Calculated properties

- Sr-doped polar orthorhombic HfO2 (Pca2₁) with Sr on 6.25% of cation sites and charge-compensating vacancies on 3.12% of O sites, stress-free, one Hf30Sr2O62 SQS, homogeneous ferroelectric reversal, oxygen shifting across the cation planes via the Pbcm phase: HSE06 on r2SCAN+rVV10 geometries calculated band gap Eg (at the transition state) 5.0 eV
- rock salt ZnO with Li on 8.33% of the cation sites and Ga on 8.33% of the cation sites, stress-free, one quasi-random Zn40Li4Ga4O48 cell: HSE06 on r2SCAN+rVV10 geometries (remark: this method missed its lab check) calculated band gap Eg (counting any defect levels) 2.9 eV
- P21/c-phase Hf0.5Zr0.5O2 doped with germanium (3.12% of cations) and containing uncompensated oxygen vacancies (1.56% of oxygen sites), cell and ions relaxed to zero stress, single Zr16Hf15GeO63 SQS cell: r2SCAN+rVV10 (remark: not checked against measurements) calculated band gap Eg (counting any defect levels) 2.9 eV
- Ca-substituted perovskite SrTiO3 (7 Ca on Sr sites per 8 formula units), one quasi-random cell, stress-free, space group Pm: HSE06 on r2SCAN+rVV10 geometries (remark: not checked against measurements) calculated band gap Eg 3.9 eV
- anatase TiO2 with 1 Pb for Ti and 2 interstitial H in 8 formula units, lowest arrangement found, stress-free, space group P2: DD-PBE0 on r2SCAN+rVV10 geometries (remark: not checked against measurements) calculated band gap Eg 3.1 eV
- polar orthorhombic (Pca21) HfO2 with Si on 3.12% of the cation sites, stress-free, one quasi-random Hf31SiO64 cell, uniform polarization reversal through the tetragonal structure: HSE06 on r2SCAN+rVV10 geometries calculated band gap Eg (at the transition state) 6.4 eV
- antipolar Pbca-HfO2 with 12.5% of the host cations replaced by gallium and 12.5% by tantalum, cell and ions relaxed to zero stress, single Hf24Ga4Ta4O64 SQS cell: LDA (remark: not checked against measurements) calculated band gap Eg (counting any defect levels) 3.5 eV
- o-HfO2 (Pca2₁, polar), (011) film, εxx = εyy = -1%: LDA (remark: not checked against measurements) calculated band gap Eg 4.4 eV
- GaN in the NaCl (B1) structure containing 2.08% lithium and 4.17% zirconium on the metal sites, cell and ions relaxed to zero stress, single Ga45Zr2LiN48 SQS cell: LDA (remark: the same calculation in HSE06 missed its lab check) calculated band gap Eg (counting any defect levels) 0.5 eV
- tetragonal P42/nmc ZrO2 co-doped with Sc on 3.12% of cation sites and Cl on 1.56% of anion sites, cell and ions relaxed to zero stress, single Zr31ScO63Cl SQS cell: HSE06 (remark: not checked against measurements; the tetragonal cell is distorted, and is tetragonal only on average) calculated band gap Eg (counting any defect levels) 5.7 eV
- wurtzite Al0.75Sc0.25N with Be on 4.17% of the cation sites and O on 4.17% of the anion sites, zero pressure, single Al34Sc12Be2N46O2 SQS realization, lowest switching path found with all atoms free to move independently, 48 f.u.: HSE06 on r2SCAN+rVV10 geometries calculated band gap Eg (at the transition state) 4.2 eV
- bilayer of WSSe (S-W-Se from the bottom) in AbA CaC stacking, sites labeled bottom to top, uppercase for anions and lowercase for cations: rev-vdW-DF2 (remark: not checked against measurements) calculated band gap Eg 1.0 eV
- AlN (wurtzite), In content 16.7% of cation sites, (0001) film, in-plane biaxial strain -3%, a single quasi-random Al40In8N48 configuration: HSE06 on r2SCAN+rVV10 geometries (remark: this method missed its lab check) calculated band gap Eg (counting any defect levels) 4.3 eV
- t-ZrO2 (P42/nmc), polar-phase (011) in-plane lattice, ε∥ = -3%, this phase in its lowest-energy epitaxial orientation: HSE06 on r2SCAN+rVV10 geometries (remark: not checked against measurements) calculated band gap Eg 5.7 eV
- 3-layer stack of GaSe in AbbA CaaC AbbA stacking, sites labeled bottom to top, uppercase for anions and lowercase for cations: optB86b-vdW (remark: not checked against measurements) calculated band gap Eg 1.2 eV
- rutile TiO2 with 2 Al for Ti and 1 O vacancy in 8 formula units, lowest arrangement found, (110) film clamped to the lattice of MoO2, space group P1: HSE06 on r2SCAN+rVV10 geometries (remark: not checked against measurements) calculated band gap Eg 4.1 eV
- Gd,Nb-codoped polar orthorhombic HfO2 (Pca2₁) with 6.25% Gd and 6.25% Nb on the cation sites, zero pressure, single Hf28Gd2Nb2O64 SQS realization, lowest switching path found with all atoms free to move independently, 32 f.u.: HSE06 on r2SCAN+rVV10 geometries (remark: 4f levels left out) calculated band gap Eg (at the transition state) 4.8 eV
- perovskite SrTiO3 with 3 Ba for Sr in 4 formula units, lowest arrangement found, (001) film at -2% biaxial strain, space group P4mm: PBEsol (remark: not checked against measurements; for one orientation of the dopants) calculated band gap Eg 1.9 eV
- AbA BcB CaC AbA BcB CaC AbA polytype of 7-layer MoSe2, sites labeled bottom to top, uppercase for anions and lowercase for cations: HSE06 on r2SCAN+rVV10 geometries (remark: not checked against measurements) calculated band gap Eg 1.4 eV
- rock salt Zn0.67Mg0.33O with uncompensated vacancies on 2.08% of the O sites, cell and ions relaxed to zero stress, single Zn32Mg16O47 SQS cell: PBEsol (remark: the same calculation in HSE06 missed its lab check) calculated band gap Eg (counting any defect levels) 1.3 eV
- tetragonal (P42/nmc) Hf0.5Zr0.5O2 with Zn on 9.38% of the cation sites and compensating vacancies on 4.69% of the O sites, stress-free, one quasi-random Zr15Hf14Zn3O61 cell: PBEsol (remark: not checked against measurements; the tetragonal cell is distorted, and is tetragonal only on average) calculated band gap Eg (counting any defect levels) 3.7 eV
- anatase cell of 8 TiO2 units with 1 of its titanium atoms replaced by cerium, stress-free, space group Cmm2: HSE06 on r2SCAN+rVV10 geometries (remark: not checked against measurements; functionals give different space groups) calculated band gap Eg 3.5 eV
- tetragonal (P42/nmc) HfO2:Mg with Mg at a cation-site fraction of 3.12% and compensating V_O at an O-site fraction of 1.56%, Hf31MgO63 SQS supercell, one configuration, matched to the polar phase's (001) plane at -3% biaxial strain, own lowest-energy orientation: HSE06 on r2SCAN+rVV10 geometries (remark: not checked against measurements; the tetragonal cell is distorted, and is tetragonal only on average) calculated band gap Eg (counting any defect levels) 5.9 eV
- wurtzite Al0.75Sc0.25N with silicon substituted on 6.25% of cation sites and a compensating cation-vacancy concentration of 2.08% of cation sites, zero pressure, single Al32Sc12Si3N48 SQS realization, uniform (no nucleation or domain walls) switching through the layered hexagonal structure: HSE06 on r2SCAN+rVV10 geometries calculated band gap Eg (at the transition state) 3.2 eV